Calculated properties

r2SCAN+rVV10 run on Co at the coincidence interface of Ir(111) with two sheets of graphene, area per solute 0.83 nm², commensurate at 13:16 surface cells, twist angle of 13.9°, in-plane strains of -0.5% and -0.5% in the graphene (remark: not checked against measurements; an idealized interface, with no sites tried inside the graphene) finished: free-surface segregation energy from a substitutional site in bulk Ir (negative if bound) (solute on the Ir fracture surface) = -0.33 eV